Computed values

optB88-vdW run on orthorhombic RuB₂ finished: near-Fermi-level density of states (DOS, window half-width ≈ 0.2 eV) = 0.213 states/eV per atom
r2SCAN run on zirconium tin selenide ZrSnSe₄ [P2/m], ultrathin sheet, 3 ML finished: near-Fermi-level density of states (DOS, window half-width ≈ 0.2 eV) = 0.173 states/eV per atom
PBEsol run on titanium silicide TiSi [Cmmm], (010) facet, 10.3 Å slab finished: near-Fermi-level density of states (DOS, window half-width ≈ 0.2 eV) = 0.715 states/eV per atom
optB86b-vdW+U run on titanium niobium oxide TiNbO₄ [Cmmm] finished: near-Fermi-level density of states (DOS, window half-width ≈ 0.2 eV) = 0.524 states/eV per atom
PBE run on palladium nickel silicide PdNiSi₂ [Pmc2₁], (010) facet, 17.5 Å slab finished: near-Fermi-level density of states (DOS, window half-width ≈ 0.2 eV) = 0.407 states/eV per atom
PBEsol run on CaAu2Cd [Fm-3m], (110) surface, 7.3 Å film (remark: doubtful) finished: near-Fermi-level density of states (DOS, window half-width ≈ 0.2 eV) = 0.436 states/eV per atom
PBEsol run on Ni-Zn-Ga compound NiZnGa₄ [C2/m], (100) facet, 6.7 Å slab (remark: doubtful: the k-mesh, or the interpolation on it, may be too coarse) finished: near-Fermi-level density of states (DOS, window half-width ≈ 0.2 eV) = 0.491 states/eV per atom
LDA run on cobalt gold silicide CoAuSi₄ [R3̄m], (112̄0) facet, 7.8 Å slab finished: near-Fermi-level density of states (DOS, window half-width ≈ 0.2 eV) = 0.421 states/eV per atom